Simulation summary

We ran HSE06 on Re8V [I4/mmm, No. 139] and found that its formation energy is 0.06 eV/atom.
When InAu2Fe [Pmmm, No. 47] ([100] axis strained by +3%, remaining dimensions unchanged) is calculated with HSE06, the calculated band gap is 0.00 eV.
We ran HSE06 on RuTe5 [Cmmm] (remark: doubtful: it includes the strain energy of another functional's geometry) and found that its formation energy is 0.01 eV/atom.
When SnSrSe2 [Pmc21, No. 26] is calculated with TASK, the hole mass (harmonic mean over directions) is 0.168 m_e.
We ran r2SCAN on Al2Co4MoTa [P4/mmm, No. 123] and found that its calculated band gap is 0.00 eV.
When VNbMgO6 [Cm, No. 8] is calculated with PET-OMat-S (machine-learned potential), the shear modulus (Hill average) is 36.11 GPa, the Young's modulus (Hill average) is 95.73 GPa, the Poisson's ratio (Hill average) is 0.325, the longitudinal speed of sound in a polycrystal is 5.925 km/s, the transverse speed of sound in a polycrystal is 3.014 km/s and the elastic Debye temperature is 436.1 K.
Experiment gives InSe (phase not stated) a bulk modulus of 24 GPa. When epsilon-indium monoselenide is calculated with PBEsol+D3(BJ), the bulk modulus is 35 GPa.
When La3FeIn [Pm-3m] is calculated with r2SCAN-L (remark: doubtful: it includes the strain energy of another functional's geometry), the formation energy is -0.19 eV/atom.